Simulation summary

1. pristine Ru(0001), RuO4 adsorbed on a full inhibitor layer of pivalic acid (bound by tBuCOOH → C5H9O2* + ½ H2; 3.8 per nm²), at a gas pressure of 10 Pa, in a 1.57 nm² simulation cell: transition-state theory on r2SCAN+rVV10 (remark: not checked against measurements; the inhibitors move aside, over an unknown barrier; with estimated vibrations) log10(equilibrium coverage) of the molecularly adsorbed species at 250 °C, as a fraction of sites and with reactions neglected 0.0